1. orthorhombic CaSO4 in Pmn21, neutral v_{Ca} defect, cell size N_atoms = 24: HSEsol computed largest energy gap near the Fermi level 6.665 eV, computed HOMO-LUMO gap 0.000 eV, net spin magnetization integrated over the cell 2 μ_B, largest single-site spin moment (m_max) 0.360 μ_B
2. triclinic Mo3WSe7Te in P1, As_{Se} defect (site 1 of 7), substitution level 1/14: PBE+D3(BJ) computed largest energy gap near the Fermi level 0.380 eV, computed HOMO-LUMO gap 0.000 eV
3. monoclinic In6P3Sb2As in Cm: DFT (PBEsol) incompressibility 54 GPa
4. rhombohedral BiSr6Na2SbO12 in R-3: PBE+D4 effective mass of electrons 0.60 mₑ